First-principles data

Cu3MoAsSe3 in Cm | r²SCAN | bulk modulus 44 GPa
LaSbS3 in Pnma | r²SCAN | net moment 0.00 μB per atom
Sc23SbTe12S24 in Pmm2 | HSEsol | theoretical band gap 1.57 eV
Ga7PbO9F7 in P2 | r2SCAN+rVV10 | density 6.11 g/cm³ | energy above competing phases 84 meV/atom | cohesive energy 4.56 eV/atom
vaterite-type YBO3 in C2/c | r2SCAN+U ΔSCF, scaled to measurement | estimated energy of Ce³⁺'s lowest 4f-5d absorption 3.42 eV
TiAl13O7N9 in Pm, neutral missing nitrogen atom, nitrogen-rich environment | r²SCAN | defect formation energy 5.20 eV
WMn3Si4 in R3 | r²SCAN | bulk modulus 162 GPa
Ag3LiO4 in P-43n | r²SCAN | density 6.78 g/cm³ | energy above competing phases 7 meV/atom | cohesive energy 3.21 eV/atom | states at Fermi level 0.48 per eV per atom
AlLaBaO4 in P212121, (1 0 1) face | r²SCAN | surface energy 1.10 J/m²
zinc sulfate (ZnSO4) in P212121 | a search for surface states (r2SCAN) | theoretical part of the gap that surface states fill 0.54 eV | theoretical reach of filled surface states into the gap 0.40 eV | theoretical reach of empty surface states into the gap 0.14 eV
Sn2ZnHgCu2Li2S8 in P-4, (1 1 1) face | r²SCAN (remark: may be polar) | surface energy 0.58 J/m²
KCuGeP2 in I-4m2 | HSE06 | theoretical band gap 0.00 eV